Q: What does DFT-r2SCAN give for a P atom occupying an O lattice site in α-quartz silicon dioxide [P3221, #154] (total magnetic moment 2 μB for q = +1 and 1 μB for q = 0) (remark: the spin is unsure; such barriers missed their lab check, and real ones can be far lower)?
A: The classical barrier for hole capture at charge state 0 (configuration-coordinate diagram) is 0.03 eV and the activation barrier for capture of a hole at charge 0, Marcus model is 0.02 eV.

Task: estimate the PBEsol ΔSCF on r2SCAN+rVV10 geometries result for an O atom (in C5O5W; bonded to C; one of 2 alike) of the adsorbed product of the step W(CO)6 → W(CO)5* + CO* on bare Mo(110) (coverage 0.89 per nm²) (remark: its lab check passed, but had no case like this; the product may have lower forms).
Answer: O 1s core-level binding energy (CLBE, Fermi-level reference, aligned to one measured peak) 532.45 eV

Q: What does r2SCAN+rVV10 with HSE06 band edges give for Fe in an interstitial position in zinc-blende indium(III) phosphide [F-43m, #216] (remark: a lower state may be missing; less sure for a partly filled d or f shell)?
A: The trap level Et − Ev (2+/1+) is 0.55 eV and the trap depth Ec − Et (2+/1+) is 0.86 eV.

Q: What does DFT-r2SCAN give for a Zn atom (bonded to 3 O; 2.57 Å from the defect) at an O vacancy (charge 0; the missing O was bonded to 2 In and 2 Zn; nearest metals In at 1.8 Å, In at 2.2 Å, Zn at 2.5 Å and Zn at 2.6 Å) in underdense amorphous InGaZnO4 of density 5.24 g/cm³ (remark: such values missed their lab check; a learned potential made the glass)?
A: The QCC C_Q for Zn-67 is 46.1 MHz and the EFG asymmetry parameter η is 0.85.

Q: What does rev-vdW-DF2//r2SCAN+rVV10 give for the reaction Mo(C6H6)2 → Mo(C6H6)* + C6H6 on Si(100)-(2×1), with one H on each dimer atom (1.18 nm² cell) (remark: not checked against measurements; other bonds change too)?
A: The reaction energy for desorption of the gaseous product is 0.36 eV.

Task: estimate the CCSD(T)//ωB97X-D3(BJ) result for the gas-phase dissociative electron attachment e⁻ + GaH2(OMe) → GaH2 + OCH3⁻ (remark: not checked against measurements).
Answer: 0 K thermochemical threshold energy 2.59 eV

Q: What does DD-r2SCAN give for a Br atom occupying an O lattice site in alpha-aluminium oxide [R-3c, #167] (net magnetization 1 μB (q = +4), 2 μB (q = +3), metastable geometry for q = +3) (remark: it has rearranged away from the named sites; one charge is never the lowest (negative U); the spin is unsure; an unsure charge correction; such values missed their lab check)?
A: The photon energy of vertical emission on electron capture at charge +4, if radiative is 5.35 eV and the E_abs for hole photoemission to the valence band from q = +4 (vertical) is 4.80 eV.

Q: What does ωB97M-V/SMD//B3LYP-D4 with no outer waters give for the aqueous conversion of [Zr(NH2O)(OH)(H2O)5]²⁺ (distorted dodecahedral, singlet, ligand bound by 1 O on N and 1 amine N) to [Zr(NH2OH)(OH)2(H2O)3]²⁺ (octahedral, singlet, ligand bound by 1 O on N, protonated at amine N) (balanced by liquid water; ligand, in any protonation state: hydroxylamine) (remark: not checked against measurements)?
A: The standard free energy change ΔG° at 25 °C is 7.1 kJ/mol.

Task: estimate the PW6B95-D3(BJ)//ωB97X-D3(BJ) result for the gas-phase formation of ZnH(CH3) and CH3SiH2SiH3 from Zn(CH3)2 and Si2H6 via ligand exchange (remark: not checked against measurements).
Answer: ΔH_rxn at 298 K -10.8 kJ/mol

Q: What does DFT-HSE06 give for an O vacancy (charge +1; the missing O was bonded to 2 Ga and 1 Zn; nearest metals Ga at 1.5 Å, Zn at 2.3 Å, Ga at 2.4 Å, Ga at 3.0 Å and Zn at 3.5 Å) in amorphous Ga-Zn mixed oxide with a molar Ga-to-Zn ratio of 5:1 (remark: not checked against measurements; a learned potential made the glass)?
A: The relative energy referenced to the average of the two adjacent charge states (if positive, not stable at any Fermi level) is 0.75 eV.

Q: What does rev-vdW-DF2//r2SCAN+rVV10 give for the etch step *Hf + *NH2 + HF(g) + H2O(g) → *Hf-F + H2O(g) + NH3(g) (HF turning NH2 into NH3, with H2O as the proton's relay) on aminated monoclinic HfO2(001) surface carrying 3.8 μ-NH2 and 3.8 μ-OH groups per nm² (surface area of 1.06 nm² per cell) (remark: not checked against measurements; a better way to the gas may need less; the surface is metastable, as it has a lower form)?
A: The E_des of both gaseous products is 1.62 eV.

Task: estimate the r2SCAN+rVV10 with HSE06 band edges result for interstitial As in h-BN [P63/mmc] (remark: a lower state may be missing; the host's gap may be too narrow).
Answer: trap level Et − Ev (1+/0) 2.23 eV, donor ionization energy (1+/0) 3.28 eV, acceptor ionization energy (0/1-) 3.25 eV, trap depth Ec − Et (0/1-) 2.27 eV, trap level Et − Ev (1-/2-) 5.03 eV and trap depth Ec − Et (1-/2-) 0.48 eV

Task: estimate the HSE06 on r2SCAN geometries result for an In atom (neighbours O at 2.13, 2.13, 2.14 and 2.24 Å; nearest metal Zn at 2.81 Å; 2.28 Å from the defect) with the most spin in its sphere at an O vacancy holding one H (charge 0; as H on metal; the missing O was bonded to 2 In and 1 Zn; nearest metals In at 2.3 Å, Zn at 2.5 Å, Zn at 2.6 Å, In at 2.7 Å and In at 2.8 Å) in amorphous In-Zn oxide (In:Zn = 1:5) (remark: a learned potential made the glass; the structure isn't a minimum in HSE06; this form is never the stable one in HSE06).
Answer: s-orbital spin population in the atom's PAW sphere 0.095 electrons, on-site p spin magnetisation within the PAW radius 0.091 electrons and spin-up minus spin-down d occupation in the atom's PAW sphere 0.010 electrons

Task: estimate the r2SCAN+rVV10 result for initially bare Ni(100), after adsorbing 12.5 S per nm² (0.96 nm² cell) (remark: a rebuilt layer, which a real surface needn't reach; this coverage is unstable against its neighbours, or a lower structure was missed).
Answer: average Bader charge before modification on lifted surface Ni bonded to 4 added S -0.01 e, mean q_Bader(Ni) after modification, lifted surface Ni bonded to 4 added S atoms 0.53 e, pre-modification mean bond distance of intact back bonds to Ni for lifted surface Ni coordinated by 4 added S 2.450 angstrom and avg. d(Ni–Ni) of intact backbonds after modification (lifted surface Ni bound to 4 added S) 2.710 angstrom

Task: estimate the RPBE//rev-vdW-DF2 result for CHCCH adsorbed on Si-terminated CoSi2(111) precovered with 16.1 Si per nm² (1.12 nm² cell) (remark: the same calculation in rev-vdW-DF2 missed its lab check on clean surfaces).
Answer: ΔEf [CH4(g)/H2(g) reference] 5.24 eV and ΔΔE_ads vs. clean surface (positive = weaker binding) 0.12 eV

Task: estimate the DFT-r2SCAN result for a vacancy on the O sublattice paired with H in an interstitial position in anatase (titania) (charge +1, atom: Ti with 5 O at 1.84 to 1.98 Å and 1 H at 2.03 Å, 2.0 Å from the defect) (remark: the H fills the vacancy).
Answer: ground-state q_Bader(Ti) 2.26 e and shift in the QTAIM atomic charge of Ti from its value in the defect-free crystal -0.07 e

Q: What does rev-vdW-DF2 with HSE06 band edges give for a Cr atom occupying a Cd lattice site in greenockite (cadmium(II) sulfide) (each chemical potential set to the energy per atom of the pure element) (remark: not checked against measurements)?
A: The formation energy for EF in the middle of the band gap is 0.81 eV and the stable charge state q at midgap EF is 1 e.

Task: estimate the r2SCAN+rVV10 with HSE06 band edges result for a Fe atom occupying a Ga lattice site in cubic gallium antimonide (remark: an unsure finite-size correction; this method missed its lab check on levels).
Answer: zero-phonon line (ZPL) for electron capture at q = 0 0.57 eV

Q: What does ωB97M-V//ωB97X-D3(BJ) give for the vapor-phase conversion of Pt(CH3)2(CO)2 into PtH2(CH3)2(CO)2 via H2 oxidative addition (remark: this method missed its lab check on activation energies)?
A: The Δ‡H at 298 K (singlet PES, referenced to separated reactants) is 107.5 kJ/mol.

Q: What does DD-PBE0 on HSE06 geometries give for Mg on Ga's site in β-Ga2O3 [C2/m] (charge 0, spin 1/2, on the Ga site with 6 O at a mean 2.00 Å, about C1 symmetry, nucleus: Ga with 6 O at 1.93 to 2.09 Å, 2.09 Å from the atom with the most spin)?
A: The e²qQ/h for ⁶⁹Ga is 20.1 MHz and the Voronoi spin population of the atom is -0.006 electrons.

Q: What does a collision-limit estimate on r2SCAN-D4//PBE0-D3(BJ) give for the gas-phase reaction SbCl3(PMe3) → SbCl3 + PMe3 (remark: not checked against measurements)?
A: The common logarithm of an upper bound on the high-pressure-limit rate constant in s⁻¹ at 200 °C is 10.8, the common logarithm of an upper bound on the high-pressure-limit rate constant in s⁻¹ at 300 °C is 12.2 and the common logarithm of an upper bound on the high-pressure-limit rate constant in s⁻¹ at 400 °C is 13.1.

Q: What does LAK on r2SCAN geometries give for an O atom (bonded to 2 In, 1 Ga and 1 Zn; 3.52 Å from the defect) at interstitial H (charge +1; as a hydroxyl; nearest metals In at 2.5 Å, Ga at 2.7 Å, In at 2.7 Å, In at 2.9 Å and Ga at 2.9 Å) in amorphous mixed oxide of indium, gallium and zinc in the atomic proportions 2:1:2 (remark: such values missed their lab check; a learned potential made the glass)?
A: The ¹⁷O C_Q is -1.83 MHz.

Task: estimate the r2SCAN on HSE06 geometries result for C in an interstitial position in 2H-aluminum nitride (charge +1, spin 1/2, about Cs symmetry, nucleus: N with 4 Al at 1.86 to 1.91 Å, 3.73 Å from the atom with the most spin, mean of 2 alike) (remark: in a test radical the isotropic part was over 25% off the all-electron value).
Answer: a_iso(¹⁴N) 4.40 MHz and ¹⁴N dipolar HFCC A_dip (A∥ = A_iso + 2A_dip) 0.95 MHz

Task: estimate the rev-vdW-DF2 result for Co/Si-terminated CoSi(100) with one Si atom 0.6 Å below the surface replaced by Br (relaxed Br position: off-site) (remark: this method missed its lab check on pure metals).
Answer: energy change on moving the impurity to this site from an equivalent site 4.4 Å below the surface -4.19 eV